First-principles data

NaBaPbNbO6 in F-43m by DFT-PBEsol -> formation energy from the elements -2.12 eV/atom